We ran RPBE ΔSCF on r2SCAN+rVV10 geometries on a surface Ru atom (bonded to H and 9 Ru, and to C of the adsorbate; level with the adsorbate-free surface's top heavy atom; one of 4 alike) beside intact adsorbed RuCp2 on bare Ru(0001) surface (coverage 0.99 per nm²) (remark: its lab check passed, but had no case like this; partly dissociated, with a bond stretched by over 18%; at best metastable, as a reacted form is lower) and found that its Ru 3d5/2 core-electron binding energy (CEBE) from E<sub>F</sub> on a scale anchored to one measured line is 279.77 eV and its Ru 3d5/2 binding energy shift relative to the substrate peak is -0.22 eV.